Computed values

With r2SCAN on HSE06 geometries, we obtain for the point defect Cr<sub>Si</sub> in sinoite (disilicon dinitride oxide) (charge +1, spin 1/2, about C1 symmetry, nucleus: Cr with 1 O at 1.70 Å and 3 N at 1.75 to 1.77 Å, part of the defect and with the most spin) (remark: transition-metal guests' couplings missed their lab check; the orbital term is left out, and may be large; in a test radical the isotropic part was over 25% off the all-electron value) an axial ⁵³Cr hyperfine coupling b (A∥ = a + 2b) of -18.6 MHz.